SrCaGa2Al2 (P-6m2) was studied in r2SCAN meta-GGA, where its bulk modulus K equals 47 GPa.